LiCaIr [F-43m] by HSE06 => calculated direct band gap 0.96 eV
iron germanium sulfide [I-42m] by a study of an altermagnet's splitting in HSE06 (with r²SCAN's k-mesh correction) => average altermagnetic spin splitting (HSE06) 0.116 eV
YFeCo4 [P-6m2] by r2SCAN => calculated band gap E_g 0.00 eV
Mg2Rh2IrBi [P-3m1] by r2SCAN => E_f -0.33 eV/atom